According to r2SCAN on r2SCAN+rVV10 geometries, the reaction In-O + HCl → In-Cl + H-O of one molecule with one In-O bond in vitreous In2O3 (one site picked for a low TS, d(In–O) = 2.33 Å, CN(attacked In) = 6 O, CN(leaving O) = 4 In, ∠In–O–In = 105°, 120°, 134° to the bond) (remark: the same calculation in r2SCAN+rVV10 missed its lab check on reaction energies; a learned potential made the glass; other bonds change too; the search is unsure in glasses with a metal; the molecule falls apart with no barrier; includes a lasting rearrangement of the glass) has a reaction energy ΔE referenced to the isolated molecule and the bare glass, negative if favorable of 0.28 eV. At the DFT-LDA level, polar orthorhombic (Pca21) HfO2 with Y on 3.12% of the cation sites and H on 1.56% of the anion sites (σ = 0, Hf31YO63H SQS (one configuration), lowest path found for P reversal of 32 f.u., no constraint on the path) (remark: not checked against measurements) shows an activation barrier for ferroelectric switching of 60.4 meV per formula unit. At the DFT (r2SCAN) level, Ge_i diffusion in Ta5N6 in P63/mcm, No. 193 shows a QTAIM charge of Ge in the ground-state configuration of 1.73 e, a magnetic moment of the germanium atom in the minimum-energy configuration of 0 μ_B, a ΔV_rel (ground state) of 7.1 Å³ and a minimum Ge-N distance in the ground state of 2.09 Å. At the r2SCAN+rVV10 level, a bilayer of GaSe-type Ga2SSe (S-Ga-Ga-Se from the bottom) on SnS2 in AbC BaaB stacking (stacking written from the bottom layer up, anion sites capitalized, lattice mismatch fully accommodated by strain) (remark: not checked against measurements) shows a VBM energy at 0.24 of the way from Γ to K, with the vacuum level above the slab set to zero of -6.088 eV, a layer-resolved VBM weight (layer 1, numbered bottom to top) of 7 %, a layer-resolved VBM weight (layer 2, numbered bottom to top) of 93 %, a CBM at M vs. vacuum (top surface) of -4.988 eV, a layer-projected weight of the conduction band minimum (CBM) on layer 1 from the bottom of 99 % and a layer-projected weight of the conduction band minimum (CBM) on layer 2 from the bottom of 1 %.